DFT results

a learned potential, on a structure that the potential relaxed and DFT didn't gives MoTcO6 in R3, No. 146 a volume of the MLFF-optimized structure without DFT optimization of 12.41 Å³/atom, an energy of formation ΔE_f from a machine-learned interatomic potential at the geometry optimized with that potential rather than DFT of -1.526 eV atom⁻¹ and a ML-potential decomposition energy (negative if stable, structure relaxed by the potential and not by DFT) of 104 meV per atom.